First-principles data

DFT (r2SCAN) predicts that La2Rh3CuP4 (space group P-4m2, no. 115) has a mean Bader effective charge Q_B of La of 1.60 e, a mean Bader effective charge Q_B of Rh of -0.41 e, a mean Bader effective charge Q_B of Cu of 0.18 e and a mean Bader effective charge Q_B of P of -0.54 e.
r2SCAN+rVV10 gives La4SiTe3 (space group I4/mmm, no. 139) a mean Bader effective charge Q_B of La of 1.53 e, a mean Bader effective charge Q_B of Si of -1.90 e and a mean Bader effective charge Q_B of Te of -1.40 e.
DFT (r2SCAN) predicts that SmPdPb (space group P-62m) has a mean Bader effective charge Q_B of Sm of 1.52 e, a mean Bader effective charge Q_B of Pd of -1.10 e and a mean Bader effective charge Q_B of Pb of -0.42 e.
r2SCAN+rVV10 gives La3P2S (space group P-3m1, no. 164) a mean Bader effective charge Q_B of La of 1.68 e, a mean Bader effective charge Q_B of P of -1.78 e and a mean Bader effective charge Q_B of S of -1.46 e.
DFT (r2SCAN) predicts that Rb5Nb3OF18 (space group I4cm, no. 108) has a mean Bader effective charge Q_B of Rb of 0.93 e, a mean Bader effective charge Q_B of Nb of 3.11 e, a mean Bader effective charge Q_B of O of -1.12 e and a mean Bader effective charge Q_B of F of -0.72 e.
r2SCAN+U gives Sr3La2CoFe4O15 (space group R-3m, no. 166) a mean Bader effective charge Q_B of Sr of 1.63 e, a mean Bader effective charge Q_B of La of 2.19 e, a mean Bader effective charge Q_B of Co of 1.62 e, a mean Bader effective charge Q_B of Fe of 1.96 e and a mean Bader effective charge Q_B of O of -1.25 e.
DFT (r2SCAN) gives YZn (space group Cmcm, no. 63) a mean Bader effective charge Q_B of Y of 1.45 e and a mean Bader effective charge Q_B of Zn of -1.45 e.
r2SCAN+rVV10 predicts that K3ZrS3 (space group C2/m) has a mean Bader effective charge Q_B of K of 0.81 e, a mean Bader effective charge Q_B of Zr of 1.72 e and a mean Bader effective charge Q_B of S of -1.38 e.
r2SCAN+rVV10 gives C8H10FN3O5 (space group P21) a mean Bader effective charge Q_B of C of 0.88 e, a mean Bader effective charge Q_B of H of 0.24 e, a mean Bader effective charge Q_B of O of -1.19 e, a mean Bader effective charge Q_B of N of -0.94 e and a mean Bader effective charge Q_B of F of -0.68 e.
DFT (r2SCAN) gives Y6Ge2SbS3 (space group C2/m, no. 12) a mean Bader effective charge Q_B of Y of 1.77 e, a mean Bader effective charge Q_B of Ge of -2.08 e, a mean Bader effective charge Q_B of Sb of -1.76 e and a mean Bader effective charge Q_B of S of -1.56 e.
DFT (r2SCAN) gives BaRu(BO3)2 (space group R-3c) a mean Bader effective charge Q_B of Ba of 1.68 e, a mean Bader effective charge Q_B of Ru of 2.00 e, a mean Bader effective charge Q_B of B of 2.41 e and a mean Bader effective charge Q_B of O of -1.42 e.
DFT (r2SCAN) gives Cs2KRuF6 (space group Fm-3m, no. 225) a mean Bader effective charge Q_B of Cs of 0.92 e, a mean Bader effective charge Q_B of K of 0.89 e, a mean Bader effective charge Q_B of Ru of 1.78 e and a mean Bader effective charge Q_B of F of -0.75 e.